Al (space group P63/mmc) was studied in r²SCAN, where its mean surface energy of the equilibrium shape equals 0.97 J/m², its share of the equilibrium shape on its main form of face equals 51 %, its flatness of the equilibrium shape equals 1, its elongation of the equilibrium shape equals 1.01, its sphericity of the equilibrium shape equals 0.91 and its formation energy of a 5 nm particle equals 0.133 eV per atom. Experiment gives Al (fcc, Fm-3m) a mean surface energy of 1.1 J/m².
Within r²SCAN, Na3V4B10F2 (space group R-3m) is found to have a mean surface energy of the equilibrium shape of 1.62 J/m², a share of the equilibrium shape on its main form of face of 53 %, a flatness of the equilibrium shape of 1.67, an elongation of the equilibrium shape of 1, a sphericity of the equilibrium shape of 0.87 and a formation energy of a 5 nm particle of -0.972 eV per atom.
Within r²SCAN, Hf6Zr4SnO21 (space group P-1) is found to have a mean surface energy of the equilibrium shape of 0.51 J/m², a share of the equilibrium shape on its main form of face of 73 %, a flatness of the equilibrium shape of 5.42, an elongation of the equilibrium shape of 1.08, a sphericity of the equilibrium shape of 0.57 and a formation energy of a 5 nm particle of -3.514 eV per atom.
Within r²SCAN, ScZr2Pd2 (space group I4/mmm) (face: (1 0 1)) is found to have a mean surface energy of the equilibrium shape of 1.54 J/m², a flatness of the equilibrium shape of 1.04, an elongation of the equilibrium shape of 1, a sphericity of the equilibrium shape of 0.93, a formation energy of a 5 nm particle of -0.414 eV per atom and a share of the equilibrium shape on {101} of 1 %.
AgNiVO4 (space group R-3) was studied in r2SCAN+rVV10, where its mean surface energy of the equilibrium shape equals 0.71 J/m², its share of the equilibrium shape on its main form of face equals 48 %, its flatness of the equilibrium shape equals 1.18, its elongation of the equilibrium shape equals 1, its sphericity of the equilibrium shape equals 0.89 and its formation energy of a 5 nm particle equals -1.601 eV per atom.
Within r²SCAN, TiO2 (space group P-31m) is found to have a mean surface energy of the equilibrium shape of 0.91 J/m², a share of the equilibrium shape on its main form of face of 61 %, a flatness of the equilibrium shape of 1.29, an elongation of the equilibrium shape of 1, a sphericity of the equilibrium shape of 0.94 and a formation energy of a 5 nm particle of -3.187 eV per atom. Experiment gives TiO2 (rutile, P42/mnm) a mean surface energy of 2.2 J/m² (calorimetry).
Within r2SCAN+rVV10, RbY7Te20 (space group C2/c) is found to have a mean surface energy of the equilibrium shape of 0.33 J/m² and a flatness of the equilibrium shape of 2.6.
Rb2Co3Ni6In6Sn5 (space group R-3m) was studied in r2SCAN+rVV10, where its mean surface energy of the equilibrium shape equals 0.35 J/m², its share of the equilibrium shape on its main form of face equals 80 %, its flatness of the equilibrium shape equals 7.21, its elongation of the equilibrium shape equals 1, its sphericity of the equilibrium shape equals 0.52 and its formation energy of a 5 nm particle equals -0.052 eV per atom.
Within r²SCAN, Cs2Ba2TiNb2O10 (space group Cmcm) is found to have a mean surface energy of the equilibrium shape of 0.21 J/m², a share of the equilibrium shape on its main form of face of 82 % and a flatness of the equilibrium shape of 7.89.
CsLa2Ti6Bi10 (space group Fmmm) was studied in r2SCAN+rVV10, where its mean surface energy of the equilibrium shape equals 0.53 J/m², its share of the equilibrium shape on its main form of face equals 55 %, its flatness of the equilibrium shape equals 2.8, its elongation of the equilibrium shape equals 1.01, its sphericity of the equilibrium shape equals 0.78 and its formation energy of a 5 nm particle equals -0.415 eV per atom.
Within r²SCAN, Ti2FeHg2 (space group I4/mmm) is found to have a mean surface energy of the equilibrium shape of 1.04 J/m², a share of the equilibrium shape on its main form of face of 38 %, a flatness of the equilibrium shape of 1.53, an elongation of the equilibrium shape of 1, a sphericity of the equilibrium shape of 0.89 and a formation energy of a 5 nm particle of 0.071 eV per atom.
Within PBEsol, cubic TaC (face: (1 1 1)) is found to have a mean surface energy of the equilibrium shape of 1.84 J/m², a share of the equilibrium shape on its main form of face of 100 %, a flatness of the equilibrium shape of 1, an elongation of the equilibrium shape of 1, a sphericity of the equilibrium shape of 0.81 and a formation energy of a 5 nm particle of -0.489 eV per atom. As measured, TaC (phase not stated) has a mean surface energy of 1.29 J/m² (1373 K).
CsPtGa4Ge2 (space group P4/mmm) (face: (0 0 1)) was studied in r2SCAN+rVV10, where its mean surface energy of the equilibrium shape equals 0.62 J/m², its share of the equilibrium shape on its main form of face equals 34 %, its flatness of the equilibrium shape equals 1.71, its elongation of the equilibrium shape equals 1, its sphericity of the equilibrium shape equals 0.90 and its formation energy of a 5 nm particle equals -0.195 eV per atom.
NbSiP (space group P4/nmm) was studied in r²SCAN, where its mean surface energy of the equilibrium shape equals 1.63 J/m², its share of the equilibrium shape on its main form of face equals 38 %, its flatness of the equilibrium shape equals 1.44, its elongation of the equilibrium shape equals 1, its sphericity of the equilibrium shape equals 0.91 and its formation energy of a 5 nm particle equals -0.519 eV per atom.
Within r²SCAN, ThAsS (space group P4/nmm) is found to have a mean surface energy of the equilibrium shape of 0.75 J/m², a share of the equilibrium shape on its main form of face of 40 %, a flatness of the equilibrium shape of 1.32, an elongation of the equilibrium shape of 1, a sphericity of the equilibrium shape of 0.91 and a formation energy of a 5 nm particle of -1.621 eV per atom.
Within r²SCAN, Fe (space group Pmmm) (remark: with most of the surface rearranged) is found to have a mean surface energy of the equilibrium shape of 2.10 J/m², a flatness of the equilibrium shape of 1.17, an elongation of the equilibrium shape of 1.06 and a formation energy of a 5 nm particle of 0.276 eV per atom. Experiment gives Fe (Im-3m) a mean surface energy of 2.1 J/m² (generally measured just below the melting point).
BaCu2O4 (space group Imma) was studied in r2SCAN+U, where its mean surface energy of the equilibrium shape equals 0.59 J/m², its share of the equilibrium shape on its main form of face equals 81 %, its flatness of the equilibrium shape equals 1.01, its sphericity of the equilibrium shape equals 0.75 and its formation energy of a 5 nm particle equals -1.289 eV per atom.
Within r²SCAN, AlF3 (space group Cmmm) (remark: with most of the surface rearranged) is found to have a mean surface energy of the equilibrium shape of 0.63 J/m², a share of the equilibrium shape on its main form of face of 44 %, a flatness of the equilibrium shape of 1.33, an elongation of the equilibrium shape of 1.39, a sphericity of the equilibrium shape of 0.86 and a formation energy of a 5 nm particle of -3.763 eV per atom.
Nd2YMgO5Cl (space group P21/c) was studied in r2SCAN+rVV10, where its mean surface energy of the equilibrium shape equals 0.68 J/m², its share of the equilibrium shape on its main form of face equals 63 %, its flatness of the equilibrium shape equals 3.36, its elongation of the equilibrium shape equals 1.04, its sphericity of the equilibrium shape equals 0.71 and its formation energy of a 5 nm particle equals -3.371 eV per atom.
Within r²SCAN, Mn3Fe3Si2P (space group P-62m) is found to have a mean surface energy of the equilibrium shape of 2.05 J/m², a flatness of the equilibrium shape of 1.19, an elongation of the equilibrium shape of 1, a sphericity of the equilibrium shape of 0.96 and a formation energy of a 5 nm particle of -0.243 eV per atom.
Within r²SCAN, YNb2C3 (space group C2/m) is found to have a mean surface energy of the equilibrium shape of 1.21 J/m², a flatness of the equilibrium shape of 1.01, an elongation of the equilibrium shape of 1.02, a sphericity of the equilibrium shape of 0.81 and a formation energy of a 5 nm particle of -0.432 eV per atom.
Within r²SCAN, Y2TiSb4F30 (space group C2/m) is found to have a mean surface energy of the equilibrium shape of 0.14 J/m², a share of the equilibrium shape on its main form of face of 57 %, a flatness of the equilibrium shape of 2.49, an elongation of the equilibrium shape of 1.2, a sphericity of the equilibrium shape of 0.72 and a formation energy of a 5 nm particle of -3.010 eV per atom.
Cu3Au-type Pt3Sn was studied in PBEsol, where its mean surface energy of the equilibrium shape equals 1.59 J/m², its share of the equilibrium shape on its main form of face equals 58 %, its flatness of the equilibrium shape equals 1, its elongation of the equilibrium shape equals 1, its sphericity of the equilibrium shape equals 0.93 and its formation energy of a 5 nm particle equals -0.191 eV per atom.
Within r²SCAN, pure-silica chabazite (SiO2) (space group R-3m) is found to have a mean surface energy of the equilibrium shape of 0.91 J/m², a share of the equilibrium shape on its main form of face of 41 %, a flatness of the equilibrium shape of 1.44, an elongation of the equilibrium shape of 1, a sphericity of the equilibrium shape of 0.90 and a formation energy of a 5 nm particle of -2.833 eV per atom. Experimentally, SiO2 (phase not stated) has a mean surface energy of 0.287 J/m².